Computed values

Task: estimate the HSE06 result for Pb2SeSn2Te3 (No. 166).
Answer: computed widest gap in the density of states around EF 0.563 eV and computed energy separation between the highest filled and lowest empty states 0.563 eV

Q: What does PBEsol give for a substitutional Te impurity at the I site (site 3 of 3) in BrCuI3In (No. 1) (1-in-15 replacement)?
A: The computed widest gap in the density of states around EF is 0.927 eV and the computed energy separation between the highest filled and lowest empty states is 0.077 eV.